Computed values

Calculations on Ge_Zn (site 2 of 3) in 6H-zinc sulfide in P63mc, #186 (1 in every 18 substituted) with HSE06 yield a calculated largest spacing between adjacent energy levels near the Fermi level of 2.059 eV and a calculated ε(lowest unoccupied) − ε(highest occupied) of 2.059 eV. As measured, undoped ZnS (6H, P63mc) has a band gap of 3.84 eV.